DFT results

Calculations on V_Si near the SiO2/Si(111) interface (4.0 Å into the Si from interface 1, at a site bonded to 4 Si, Fermi level at the VBM of Si, against Si) with HISS (remark: one site in one model; a nearby site is lower; a lower state of another sort isn't counted; not checked against measurements) yield a defect formation energy in charge state +2 of 4.67 eV, a defect formation energy in charge state +1 of 4.47 eV, a defect formation energy in charge state -1 of 5.64 eV and a defect formation energy in charge state -2 of 7.15 eV.
Calculations on CH3CHOH adsorbed on Ir(111) precovered with 7.8 CO per nm² (1.03 nm² cell) with optB88-vdW//rev-vdW-DF2 (remark: the same calculation in rev-vdW-DF2 missed its lab check on clean surfaces; the layer rearranges into a higher form than its reference, and a lower one may exist) yield a ΔE_form with CH4, H2O and H2 gases as the energy reference of 1.62 eV and a change in adsorption energy relative to the clean surface (positive = weaker binding) of 0.50 eV.
Calculations on H_i near the a-HfO2/a-Al2O3 interface (1.1 Å into the amorphous Al2O3 from interface 1, bonded to 1 O at charge +1, bonded to 1 Al + 1 Hf at charge -1, Fermi level at the VBM of amorphous HfO2, against H2 molecules) with hybrid DFT (HSE06) (remark: one site in one model; its depth differs with its charge; not checked against measurements) yield a defect formation energy in charge state +1 of -3.17 eV.
With rev-vdW-DF2, we obtain for atomic H adsorbed on Si-terminated C54-TiSi2(111) precovered with 1.7 C6H6 per nm² (1.82 nm² cell) (remark: this method missed its lab check on clean surfaces) a formation energy relative to H2(g) of -0.25 eV.
With optB88-vdW//rev-vdW-DF2, we obtain for COOH on Ru(10-15) with 2.2 TMM nm⁻² preadsorbed (1.35 nm² cell, tmm: trimethylenemethane) (remark: the same calculation in rev-vdW-DF2 missed its lab check on clean surfaces; the layer rearranges into a lower form than its reference; the search may have missed a lower arrangement of the layer) a ΔE_form with H2O, CH4 and H2 gases as the energy reference of 0.77 eV and a change in adsorption energy relative to the clean surface (positive = weaker binding) of 0.07 eV.
Calculations on PH2 adsorbed on the Al/Ru-terminated RuAl(110) surface with rev-vdW-DF2 (remark: this method missed its lab check) yield a formation energy referenced to gas-phase PH3 and H2 of -2.08 eV.
With DFT (r2SCAN), we obtain for Ga-on-As substitution close to the interface of a pseudomorphic Al0.25Ga0.75As layer on GaAs(001) (0.9 Å into the GaAs from interface 1, at a site bonded to 4 Ga, Fermi level at the VBM of GaAs, against α-Ga and grey As) (remark: one site in one model; not checked against measurements) a defect formation energy in charge state -2 of 3.15 eV.
Calculations on C2* on CsCl-structured RuSi(110), Ru/Si-terminated, precovered with 12.3 Si nm⁻² (0.97 nm² cell) with r2SCAN+rVV10//rev-vdW-DF2 (remark: the same calculation in rev-vdW-DF2 missed its lab check on clean surfaces; the surface itself rearranges) yield a formation energy referenced to gas-phase CH4 and H2 of 4.15 eV and a change in adsorption energy relative to the clean surface (positive = weaker binding) of -0.62 eV.
With HISS, we obtain for interstitial O near the interface of amorphous HfO2 on amorphous InGaZnO4 (0.0 Å into the amorphous HfO2 from interface 1, bonded to 2 O at charge +2, bonded to 1 Ga + 1 Hf + 1 Zn at charge -2, Fermi level at the VBM of amorphous InGaZnO4, against O2 molecules) (remark: one site in one model; includes a wider rearrangement of the stack; the defect moves or rebonds away from this site; not checked against measurements) a defect formation energy in charge state 0 of 0.32 eV and a defect formation energy in charge state -1 of 4.15 eV.
Calculations on O interstitial (O_i) near the interface, m-ZrO2(001) on a-SiO2 (4.1 Å into the amorphous SiO2 from interface 1, bonded to 2 Si at charge 0, bonded to 2 Si at charge -2, Fermi level at the VBM of monoclinic ZrO2, against O2 molecules) with HISS (remark: one site in one model; the defect moves or rebonds away from this site; not checked against measurements) yield a defect formation energy in charge state 0 of 1.27 eV and a defect formation energy in charge state -1 of 5.37 eV.
With hybrid DFT (HSE06), we obtain for N on O's site in amorphous Ga-Zn oxide (Ga:Zn = 1:2) (mean over 7 sites with 1 Ga + 3 Zn around the defect's anion, Fermi level at the conduction band minimum, against ½N2 and ½O2) (remark: a learned potential made the glass; not checked against measurements, and a related check on crystals missed) a formation energy in charge state -1 of 3.51 eV.
Calculations on Hf(N(CH3)2)2(C5H5) adsorbed on the mixed Hf–N termination of HfN(100) with optB88-vdW//rev-vdW-DF2 (remark: the same calculation in rev-vdW-DF2 missed its lab check) yield a reaction energy to form it from solid hafnium and gaseous CH4, NH3 and H2 of 4.72 eV.
Calculations on COOH/Ni2Al3(10-11) (Al-terminated) with optB88-vdW//rev-vdW-DF2 (remark: the same calculation in rev-vdW-DF2 missed its lab check) yield a ΔE_form with H2O, CH4 and H2 gases as the energy reference of 0.35 eV.
With rev-vdW-DF2, we obtain for atomic O coadsorbed with 3.0 preadsorbed (CH3)3CN per nm² on Mo(321) (1.67 nm² cell) (remark: this method missed its lab check on clean surfaces; the layer has a lower arrangement that the search missed; the search may have missed a lower arrangement of the layer) a formation energy referenced to gas-phase H2O and H2 of -1.80 eV.
Calculations on Al(CH3CH(CH2)CH3)(dmap) adsorbed on Al/Cu-terminated θ-CuAl2(101) (dmap: 1-dimethylamino-2-propoxide) with r2SCAN+rVV10//rev-vdW-DF2 (remark: the same calculation in rev-vdW-DF2 missed its lab check) yield a formation energy w.r.t. Al(s) + CH4(g) + H2O(g) + NH3(g) + H2(g) of 4.42 eV.
With DFT (r2SCAN), we obtain for interstitial H near the SiO2/GaN(1-100) interface (3.5 Å into the amorphous SiO2 from interface 2, bonded to 1 O at charge +1, bonded to 1 Si at charge -1, Fermi level at the VBM of GaN, against H2 molecules) (remark: one site in one model; not checked against measurements) a defect formation energy in charge state 0 of 2.29 eV and a defect formation energy in charge state -1 of 3.10 eV.